Nb10CoIr in C2/m
functional: GGA-PBEsol
density of states within about 0.4 eV of the Fermi level: 0.888 states/eV per atom
shear modulus (Hill average): 65.98 GPa
Young's modulus (Hill average): 178.7 GPa
highest zone-centre vibration of the computed cell: 256.4 cm⁻¹
Poisson's ratio (Hill average): 0.354
longitudinal speed of sound in a polycrystal: 5.440 km/s

strontium yttrium scandium oxide Sr₄YSc₇O₁₆ in Pm
functional: r²SCAN
volume: 13 Å³ per atom

MgScAuPt in P4mm
functional: PET-MAD-S 1.6 (machine-learned potential)
lowest optical phonon at the zone centre (negative if imaginary): 66.14 cm⁻¹

La₃Y₂Si₂O₁₂ in C2/m
functional: SevenNet-0 (machine-learned potential)
highest zone-centre vibration of the computed cell: 665.3 cm⁻¹

ordered ZrSi₀.₅Ge₀.₅O₄ in I-4m2, -1% (110) biaxial strain
functional: r2SCANh
computed band gap: 6.2 eV

TiIr in Cmcm, on the lattice of VIr
functional: r²SCAN
mean distance to the nearest neighbour: 2.592 Å
mean distance from the Ti site to its first shell of neighbours: 2.670 Å

sodium lanthanum telluride NaLaTe₂ in R-3m
functional: optB88-vdW
bulk modulus: 34 GPa

CsRb₂InBrCl₃ in Pm
functional: DFT-LDA
volume: 34 Å³ per atom